Simulation summary

formula & symmetry & case & theory & remark & result \\
\hline
clean GaP (110) facet & - & neutral O atom on P's site, 1.25 nm² simulation cell & RPBE//r²SCAN+rVV10 & r2SCAN+rVV10 missed its lab check; includes a rearrangement of the surface & segregation energy from the sixth atomic layer to the third atomic layer (negative if favourable) -0.07 eV; segregation energy from the sixth atomic layer to the fourth atomic layer (negative if favourable) -0.13 eV \\
amorphous 10:1:1 indium-gallium-zinc oxide & - & O atom (bonded to 4 In; 3.37 Å from the defect) at an O vacancy holding two H (charge +2; as one H on metal and a hydroxyl; the missing O was bonded to 3 In and 1 Ga; nearest metals Ga at 1.8 Å, In at 2.2 Å, In at 2.5 Å, In at 2.8 Å and In at 3.6 Å) & r2SCAN & not checked against measurements; a learned potential made the glass; includes a lasting rearrangement of the glass; without the cell's charged background, about 0.2 eV higher per unit of positive charge; with the core hole its sign may differ & initial-state O 1s binding-energy shift (relative to its element's mean in the defect-free film) 0.17 eV; initial-state O 1s binding-energy shift (relative to the same atom without the defect) 0.21 eV \\
surface reaction SiH$_{3}$Cl_ad → SiH$_{2}$Cl_ad + H_ad on Si-terminated WSi$_{2}$(112) (tetragonal phase) in the presence of 12.9 coadsorbed O per nm² & - & periodic surface cell of 1.24 square nanometres & optB88-vdW//rev-vdW-DF2 & the same calculation in rev-vdW-DF2 missed its lab check on clean surfaces' barriers; the surface itself rearranges; may include a further rebuilding of the surface; it binds differently on the clean surface; the clean surface's value is doubtful & energy of the transition state less that on the clean surface, both relative to the gas 0.72 eV \\
α-cristobalite SiO$_{2}$(101) surface with 4.9 single silanol groups per nm² & - & band of the bend of OH bonded to Si (mixed with the Si-O stretch of OH bonded to Si; motion of the slab's own bonds; the lower in wavenumber of 2 such; 4 modes per cell) at the reacting site before the step Ge-O-H* + HfCl4 → Ge-O-HfCl3* + HCl (earlier: GeCl4 binds at O-H and loses Cl as HCl, then H2O replaces the grafted group's Cl with OH, releasing HCl (three times)), slab model with a cell area of 1.6 nm² & PBEsol & such values missed their lab check in r2SCAN+rVV10 & harmonic wavenumber (intensity-weighted mean) 978 cm-1 \\
β-ZrF$_{4}$(100) with one added ZrF$_{4}$ unit & - & reaction Zr(HCOO)3* + F* + HCOOH(g) → Zr(HCOO)4* + HF(g) at the added Zr atom (originally bonded to 6 F), in-plane supercell area: 1.54 nm2 & RPBE//r²SCAN+rVV10 & not checked against measurements & reaction energy of the ligand's uptake 0.64 eV \\
Ge–O bond cleavage in Ge(OGeH$_{3}$)$_{2}$(OH)-OGeH$_{3}$ (a cluster model of GeO$_{2}$) by OH⁻ in aqueous solution & - & explicit solvation by 3 further H2O, 1 mol dm⁻³ etchant, by an associative mechanism & ωB97M-V/SMD//B3LYP-D4 & this method missed its lab check & gas-phase electronic part of the Gibbs energy barrier at 25 °C 2.6 kJ/mol; continuum solvation part of the Gibbs energy barrier at 25 °C 33.4 kJ/mol; zero-point part of the Gibbs energy barrier at 25 °C -2.0 kJ/mol; thermal enthalpy part of the Gibbs energy barrier at 25 °C -5.3 kJ/mol; entropic (-TΔS) part of the Gibbs energy barrier at 25 °C 12.0 kJ/mol \\
zinc-blende Si$_{0.5}$Ge$_{0.5}$ & F$\bar{4}$3m & pair made of a Si-site vacancy and a Sn dopant on a Ge site (V$_{\mathrm{Si}}$–Sn$_{\mathrm{Ge}}$), an ordered alloy, charge -1, spin 1/2, about Cs symmetry, nucleus: Si with 4 Ge at 2.40 to 2.46 Å, 4.54 Å from the atom with the most spin & PBEsol on HSE06 geometries & sensitive to the k-mesh; the isotropic part lacks core polarization & isotropic ²⁹Si hyperfine coupling a 1.57 MHz; axial ²⁹Si hyperfine coupling b (A∥ = a + 2b) 0.48 MHz \\
Ni/Si-terminated NiSi(010) with one Ni atom 5.0 Å below the surface replaced by Mg & - & lattice constants ordered b < a < c & RPBE on rescaled rev-vdW-DF2 geometries & the same calculation in rev-vdW-DF2 missed its lab check on pure metals & substitution energy (Mg taken from solid Mg, Ni returned to ferromagnetic solid Ni) 2.46 eV \\
3C-SiC & F-43m & interstitial B, charge +3 & r²SCAN + T-matrix & not checked against measurements; the defect's scattering is probably a little low; a charged defect's resonance can depend on the cell's size & lowest resonant phonon-scattering frequency (sharp or broad, from the scattering phase shifts) 11 THz \\
monoclinic HfO2 & P21/c & W on Hf's site next to a vacancy of O, on the O site with 4 Hf neighbours at a mean 2.20 Å, net spin 1 μB at charge +1 and 2 μB at charge 0 & r2SCAN & the host also self-traps holes; such barriers missed their lab check, and real ones can be far lower & Marcus capture barrier (hole capture at charge 0) 1.56 eV \\
beta-Si3N4 & P63/m & Si on N's site next to Ti on Si's site, charge +3, spin 1, on the N site with 3 Si at a mean 1.74 Å, about Cs symmetry, nucleus: N with 3 Si at 1.74 to 1.78 Å and 1 Ti at 2.59 Å, 2.59 Å from the atom with the most spin, mean of 2 alike & r²SCAN on HSE06 geometries & in a test radical the isotropic part was over 25% off the all-electron value & isotropic ¹⁴N hyperfine coupling a 3.25 MHz; axial ¹⁴N hyperfine coupling b (A∥ = a + 2b) 0.41 MHz \\
O diffusion along the Σ5 (210)[001] symmetric tilt grain boundary in fcc Ag & - & - & r2SCAN & this method missed its lab check & activation energy including any defect formation (along [001]) 0.22 eV; activation energy including any defect formation (along [1-20]) 0.30 eV; activation energy in the easiest direction minus the bulk's -0.25 eV; activation energy in the easiest direction minus the bulk's, plus the segregation energy -0.82 eV \\